First-principles data

Q: What does RPA@PBEsol//r2SCAN+rVV10 give for pyridine adsorbed on hydroxylated monoclinic HfO2(001), with 7.6 bridging OH per nm² (coverage 0.95 per nm², intact) (remark: not checked against measurements)?
A: The adsorption energy (negative if bound) is -0.96 eV.

Q: What does RPBE give for the Σ9 (221)[1-10] symmetric tilt grain boundary in CsCl-type RhAl (remark: not checked against measurements)?
A: The GB energy is 1.317 J/m2.

Task: estimate the r2SCAN+rVV10 result for one Xe atom in OSG network (SiCOH) of composition Si30C10O55H30 with a third as many CH3 groups as silicon atoms (remark: not checked against measurements; the glass is a bond-switching model).
Answer: incorporation energy at the lowest-energy site (relative to the isolated gas species, negative if bound, median of 5 supercells) -0.28 eV and ZPE-corrected solution energy at the most stable site (relative to the free gas, negative if bound, median of 5 cells) -0.27 eV

Task: estimate the r2SCAN result for a Ga atom (bonded to 5 O; to 4 O without the defect; 2.56 Å from the defect) at an O vacancy (charge 0; the missing O was bonded to 2 Ga and 1 Zn; nearest metals Zn at 1.5 Å, Ga at 1.5 Å, Ga at 2.6 Å, In at 3.3 Å and In at 3.8 Å) in amorphous InGaZnO4 with a low mass density of 5.24 g cm⁻³ (remark: such values missed their lab check; a learned potential made the glass; includes a lasting rearrangement of the glass).
Answer: ⁷¹Ga NMR quadrupolar coupling parameter C_Q 18.6 MHz and EFG tensor asymmetry 0.25

Q: What does r2SCAN+rVV10 give for wurtzite AlN with Sc on 41.7% of the cation sites ((0001) film at +2% biaxial strain, one quasi-random Al28Sc20N48 cell) (remark: not checked against measurements)?
A: The longitudinal bulk acoustic wave velocity along the c axis, open circuit is 8.11 km s⁻¹.

Task: estimate the r2SCAN+rVV10 result for wurtzite Al0.83Sc0.17N containing 4.17 at.% indium relative to total cations (no applied stress, one SQS realization with cell contents Al38Sc8In2N48).
Answer: mean net Bader charge of Al 2.50 e, mean net Bader charge of In 1.53 e, mean net Bader charge of Sc 1.89 e and mean net Bader charge of N -2.35 e

Q: What does HSE06 give for La on Al's site in alpha-Al2O3 (R-3c) (charge +2, spin 1, about C1 symmetry, nucleus: O with 4 Al at 1.86 to 1.99 Å, 2.57 Å from the atom with the most spin)?
A: The p-projected spin magnetization within the atom's PAW sphere is 0.030 electrons.

Task: estimate the HSE06 result for wurtzite GaN with Ca on 12.5% of the cation sites and Zr on 12.5% of the cation sites (stress-free, one quasi-random Ga36Ca6Zr6N48 cell, single domain) (remark: not checked against measurements).
Answer: elastic stiffness coefficient c11 (Voigt notation) 272 GPa, elastic stiffness coefficient c12 (Voigt notation) 128 GPa, elastic stiffness coefficient c13 (Voigt notation) 108 GPa, elastic stiffness coefficient c33 (Voigt notation) 245 GPa and elastic stiffness coefficient c44 (Voigt notation) 76 GPa

Task: estimate the ωB97M-V//ωB97X-D3(BJ) result for the reaction IrO2Br(g) + e⁻ → IrOBr(g) + O⁻(g) (remark: not checked against measurements; unsure, as CCSD(T) disagrees).
Answer: minimum energy thermochemically required for the reaction at 0 K 3.24 eV

Q: What does r2SCAN give for W-doped SnO2 (P42/mnm, 2.08% of Sn sites substituted, 5.7×10²⁰ cm⁻³) (non-SOC calculation, ordered array of neutral impurities, host at its undoped r2SCAN lattice constants) (remark: not checked against measurements)?
A: The calculated mean energy of the majority-spin W d level in the gap (above the valence band edge) is 1.52 eV, the calculated bottom of the majority-spin W d level in the gap (above the valence band edge) is 1.52 eV, the calculated top of the majority-spin W d level in the gap (above the valence band edge) is 1.53 eV, the filling of the majority-spin W d level in the gap is 100 % and the share on W of the majority-spin W d level in the gap is 70 %.

Task: estimate the r2SCAN+rVV10 on rescaled rev-vdW-DF2 geometries result for subsurface interstitial F under the Si-terminated C54-TiSi2(111) surface (axes a < b < c, the most weakly bound atom of an adsorbed layer of 10.3 F atoms/nm² (7 per cell), with the others left on the surface, most stable site 2.15 to 4.3 Å deep) (remark: the same calculation in rev-vdW-DF2 missed its lab check on pure metals; the clean surface is partly reconstructed; the layer reconstructs the surface, and other reconstructions may be lower; metastable, as a structure with a displaced host atom lies lower).
Answer: energy with respect to surface-adsorbed F 4.29 eV

Q: What does r2SCAN+rVV10 give for MoCl5 adsorbed on a full inhibitor layer of butylphosphonic acid (bound by BuPO3H2 → PC4H10O3* + ½ H2; 5.7 per nm²), less one molecule per cell, on Ru (0001), bare (slab cell with a surface area of 1.57 nm²) (remark: not checked against measurements; the adsorbed precursor is ionized, so this holds only at about one per cell; the reference layer relaxed to a lower form)?
A: The energy change on adsorption of the intact molecule (negative if bound) is -1.94 eV.